Simulation summary

| crystal | method | remark | barrier to pass through the sheet from where it lands [eV] |
|---|---|---|---|
| single Bi atom on freestanding monolayer h-BN with a divacancy | r2SCAN+rVV10 | not checked against measurements; leaving the opening costs more | 2.66 |